Within WC, Sc4HfGeSi2O14 (Cm, No. 8) (remark: doubtful: it includes the strain energy of another functional's geometry) is found to have an energy of formation of -3.1 eV per atom.
Within WC, PbBi (Pm-3m) (remark: doubtful: it includes the strain energy of another functional's geometry) is found to have an energy of formation of 0.0 eV per atom.